Simulation summary

PBEsol gives YNi2Zn (R-3m) a volume per atom of 16.0 Å³/atom. PBEsol predicts that Ga3AlN2P2 (Amm2) has an enthalpy of formation of -0.38 eV atom⁻¹.